Computed values

- SrTeS3 (space group Pnma, #62): r2SCAN+rVV10 Te–S nearest-neighbor distance 2.35 Å, Sr–S nearest-neighbor distance 3.07 Å
- Ti4TaRu5 (space group P4/mmm, #123): r2SCAN meta-GGA Ti–Ru nearest-neighbor distance 2.64 Å, Ta–Ru nearest-neighbor distance 2.70 Å
- ZrRh3Ge2 (space group P63/mmc): r2SCAN meta-GGA Rh–Ge nearest-neighbor distance 2.49 Å, Zr–Rh nearest-neighbor distance 2.86 Å
- La4RuCu3 (space group P4/mmm, #123): r2SCAN meta-GGA La–Ru nearest-neighbor distance 3.08 Å, La–Cu nearest-neighbor distance 3.10 Å
- Zr2CP (space group P63/mmc): r2SCAN meta-GGA Zr–C nearest-neighbor distance 2.37 Å, Zr–P nearest-neighbor distance 2.67 Å
- Tl2SrUF8 (space group Pmmm, #47): r2SCAN+U U–F nearest-neighbor distance 2.23 Å, Sr–F nearest-neighbor distance 2.49 Å, Tl–F nearest-neighbor distance 2.68 Å
- Rb2SnO2 (space group P-1, #2): r2SCAN meta-GGA Sn–O nearest-neighbor distance 1.99 Å, Rb–O nearest-neighbor distance 2.81 Å
- Ir2CuZn (space group C2/m): r2SCAN meta-GGA Ir–Cu nearest-neighbor distance 2.62 Å, Ir–Zn nearest-neighbor distance 2.62 Å
- Cs2Sn2O3 (space group Pnma, #62): r2SCAN+rVV10 Sn–O nearest-neighbor distance 2.05 Å, Cs–O nearest-neighbor distance 3.02 Å
- Sc5RuAl4 (space group P4/mmm): r2SCAN meta-GGA Sc–Ru nearest-neighbor distance 2.78 Å, Sc–Al nearest-neighbor distance 2.91 Å
- Sr3Mn2UO9 (space group P-3m1, #164): r2SCAN+U Mn–O nearest-neighbor distance 1.97 Å, U–O nearest-neighbor distance 2.06 Å, Sr–O nearest-neighbor distance 2.63 Å
- Hf3TaSb (space group C2/m, #12): r2SCAN meta-GGA NN Ta–Ta separation 2.91 Å, Hf–Ta nearest-neighbor distance 2.94 Å, Hf–Sb nearest-neighbor distance 3.01 Å
- LiAgRhF6 (space group P-31c, #163): r2SCAN meta-GGA Rh–F nearest-neighbor distance 1.94 Å, Li–F nearest-neighbor distance 2.02 Å, Ag–F nearest-neighbor distance 2.31 Å
- Fe3Ir (space group I4/mmm, #139): r2SCAN meta-GGA NN Fe–Fe separation 2.53 Å, Fe–Ir nearest-neighbor distance 2.53 Å
- Mo2Si (space group I4/mcm, #140): r2SCAN meta-GGA NN Si–Si separation 2.46 Å, Mo–Si nearest-neighbor distance 2.55 Å
- MgFeTi(PO4)3 (space group R3c, #161): r2SCAN+U P–O nearest-neighbor distance 1.51 Å, Ti–O nearest-neighbor distance 1.87 Å, Fe–O nearest-neighbor distance 1.91 Å, Mg–O nearest-neighbor distance 2.12 Å